[r²SCAN] tetragonal MgW2O6 in P4_2/mnm, tetragonal: enthalpy of formation = -2.42 eV atom⁻¹
[r²SCAN] cubic TiMnFeAl in F-43m, cubic: enthalpy of formation = -0.31 eV atom⁻¹
[HSE] orthorhombic Sn2TeS in Pmn2_1, orthorhombic: enthalpy of formation = -0.32 eV atom⁻¹
[r2SCAN+rVV10] Sc2SnTe in R-3m: enthalpy of formation = -1.03 eV atom⁻¹
[r2SCAN+rVV10] tetragonal Sc2SiSe in I4_1/amd, tetragonal: enthalpy of formation = -1.34 eV atom⁻¹
[r²SCAN] ErIn2Ga4 in Cmmm: enthalpy of formation = -0.24 eV atom⁻¹
[r2SCAN+rVV10] orthorhombic CdSb2 in Pna2_1, orthorhombic: enthalpy of formation = -0.02 eV atom⁻¹
[r²SCAN] Cu26OTe20 in Pm: enthalpy of formation = -0.07 eV atom⁻¹
[r²SCAN] DyAlB4 in P6/mmm: enthalpy of formation = -0.34 eV atom⁻¹
[r²SCAN] YZrB4 in P6/mmm: enthalpy of formation = -0.86 eV atom⁻¹
[r²SCAN] hexagonal ScNbN2 in P6_3/mmc, hexagonal: enthalpy of formation = -1.87 eV atom⁻¹
[r2SCAN+U] K9NaNi5O10 in I4: enthalpy of formation = -1.28 eV atom⁻¹